First-principles data

Co (#194), under uniaxial tension along [0001], all other stress components relaxed
functional: PBEsol
bond length d of the most stretched Co–Co pair at a tensile strain of 0%: 2.439 Å
bond length d of the most stretched Co–Co pair at a tensile strain of 1%: 2.454 Å
bond length d of the most stretched Co–Co pair at a tensile strain of 2.5%: 2.476 Å
bond length d of the most stretched Co–Co pair at a tensile strain of 5%: 2.514 Å
bond length d of the most stretched Co–Co pair at a tensile strain of 7.5%: 2.552 Å
bond length d of the most stretched Co–Co pair at a tensile strain of 10%: 2.591 Å